Simulation summary

Nb<sub>5</sub>Sn (Cmmm) by DFT-PBEsol → average volume per atom 18.0 A^3/atom
Pd<sub>4</sub>Ni<sub>4</sub>SnGe<sub>3</sub> (Fmm2) by DFT-PBEsol → average volume per atom 13.9 A^3/atom
InAl<sub>2</sub>As<sub>2</sub>Sb (I-4m2) by DFT-HSE06 → average volume per atom 26.8 A^3/atom
Ir<sub>5</sub>InAl<sub>4</sub> (P4/mmm) by PET-MAD-S 1.6 (machine-learned potential) → average volume per atom 14.2 A^3/atom
ZrTi2GeO8 (Cmm2) by DFT-PBEsol → average volume per atom 10.7 A^3/atom
Cs<sub>4</sub>BiSbO<sub>5</sub> (Cm) by LAK → average volume per atom 28.1 A^3/atom
Pt<sub>2</sub>Ni (I4<sub>1</sub>/amd) by SevenNet-l3i5 (machine-learned potential) → average volume per atom 14.2 A^3/atom
Cu5Pt3Ni6 (Cm) by DFT-PBEsol → average volume per atom 11.8 A^3/atom